DFT results

Within HSE06 on r2SCAN geometries, an O atom (bonded to 1 In and 3 Zn; 3.34 Å from the defect) at interstitial H (charge -1; as a hydroxyl; nearest metals In at 2.6 Å, Zn at 2.7 Å, In at 2.7 Å, Ga at 3.0 Å and Ga at 3.1 Å) in amorphous InGaZnO4 with a low mass density of 4.75 g cm⁻³ (remark: such values missed their lab check; a learned potential made the glass; metals trap two of the electrons, and in HSE06 such forms are almost never as stable as charge +1) is found to have a ¹⁷O quadrupole coupling C_Q (eQV_zz/h) of 3.62 MHz.

Within HSE06 on r2SCAN geometries, an O atom (bonded to 2 Ga and 1 Zn; 3.54 Å from the defect) at an O vacancy holding one H (charge +1; as H on metal; the missing O was bonded to 3 Ga; nearest metals Ga at 1.7 Å, Ga at 2.0 Å, Ga at 2.2 Å, Ga at 3.5 Å and Ga at 3.5 Å) in amorphous In-Ga-Zn oxide (In:Ga:Zn = 1:3:2) (remark: such values missed their lab check; a learned potential made the glass; the sign means little, as η is near 1) is found to have a ¹⁷O quadrupole coupling C_Q (eQV_zz/h) of -4.77 MHz.